corundum (Al2O3), Ni(Al), charge -1, spin 1, about C3 symmetry, nucleus: Ni with 6 O at 1.98 to 2.07 Å, part of the defect and with the most spin | DD-PBE0 on HSE06 geometries (remark: transition-metal guests' couplings missed their lab check; much of the isotropic part may be the PAW potential's error; the orbital term is left out, and may be large) | Fermi contact term for ⁶¹Ni: 76.5 MHz
sinoite (Si2N2O), Ni(Si), charge -1, spin 3/2, about C1 symmetry, nucleus: Ni with 1 O at 1.78 Å and 3 N at 1.87 to 1.88 Å, part of the defect and with the most spin | PBEsol on HSE06 geometries (remark: transition-metal guests' couplings missed their lab check; much of the isotropic part may be the PAW potential's error; the orbital term is left out, and may be large) | Fermi contact term for ⁶¹Ni: 40.7 MHz
anatase TiO2 (space group I41/amd), Ni(Ti), charge -2, spin 1, about D2d symmetry, nucleus: Ni with 6 O at 2.01 to 2.09 Å, part of the defect and with the most spin | r²SCAN on HSE06 geometries (remark: transition-metal guests' couplings missed their lab check; much of the isotropic part may be the PAW potential's error; the orbital term is left out, and may be large) | Fermi contact term for ⁶¹Ni: 61.0 MHz
cubic BN (space group F-43m), Ni(B), charge -1, spin 1, about Cs symmetry, nucleus: Ni with 4 N at 1.81 to 1.82 Å, part of the defect and with the most spin | HSE06 (remark: transition-metal guests' couplings missed their lab check; much of the isotropic part may be the PAW potential's error; the orbital term is left out, and may be large) | Fermi contact term for ⁶¹Ni: 41.9 MHz